Simulation summary

Crystal	Space group	System	Method	Remark	Result
GeSb₂Te₄	-	two-dimensional crystal	hybrid DFT (HSE06)	doubtful: the step to a band edge, which was taken from another method's bands, may not hold here	calculated band-gap energy 0.58 eV
NbTaVC₃	#12	C2/m-ordered, unlike-pair fraction 56%	AM05	-	N(E) within ~0.4 eV of E_F 0.429 states/eV per atom
Zn₃Cd₃MgSe₇	#160	+4.5% biaxial strain parallel to (0001)	DFT (PBEsol)	-	atomic volume 26.8 Å³/atom
In₃Cu₂Pd	#160	4 GPa	DFT (r2SCAN)	-	N(E) within ~0.2 eV of E_F 0.336 states/eV per atom